First-principles data

With PET-MAD-S 1.6 (machine-learned potential), we obtain for Au4 Bi1 Sb1 Sn2 (#66) a formation energy of 0.0 eV per atom.
With vdW-DF-C09, we obtain for Ti2S2TeSe (Pmc21) (remark: doubtful: it includes the strain energy of another functional's geometry) a formation energy of -1.3 eV per atom.
With SevenNet-0 (machine-learned potential), we obtain for I2 Pb3 S1 Se1 (#8) a formation energy of -0.7 eV per atom.
With SCAN, we obtain for As4 Cd2 Si1 Sn1 (#39) (remark: doubtful: it includes the strain energy of another functional's geometry) a formation energy of -0.1 eV per atom.
With PBEsol, we obtain for Ga1 In1 La4 N2 (#187) a formation energy of -0.8 eV per atom.
Calculations on Ag2CuAl2 (I4/mmm) with SevenNet-0 (machine-learned potential) yield a formation energy of -0.1 eV per atom.
Calculations on Fe3 Ge2 Zn1 (#191) with r2SCAN (remark: doubtful) yield a formation energy of 0.0 eV per atom.
With vdW-DF, we obtain for O6 Pd2 Ti1 (#162) a formation energy of -1.4 eV per atom.
With optB86b-vdW, we obtain for CaWMnP2 (I-4m2) (remark: doubtful: it includes the strain energy of another functional's geometry) a formation energy of -0.6 eV per atom.
Experiment gives AgGaTe2 (I-42d) a formation enthalpy of -140.2 kJ/mol. Calculations on silver gallium telluride (#46) with r2SCAN yield a formation energy of -0.3 eV per atom.
With SevenNet-l3i5 (machine-learned potential), we obtain for Hf1 N1 V2 (#65) a formation energy of -0.7 eV per atom.
With r2SCAN+SOC, we obtain for Cu3 Pt1 Ru1 Ta1 (#8) (ordered, space group Cm, 42% unlike pairs) (remark: doubtful: it includes the strain energy of another functional's geometry) a formation energy of -0.1 eV per atom.